Simulation summary

We ran r²SCAN+D3(BJ) on a 2D slab of orthorhombic antimony(III) selenide in Pnma (1 layer) and found that its electron affinity is 4.27 eV. Measurements on Sb2Se3 (Pnma) find an electron affinity of 4.15 eV.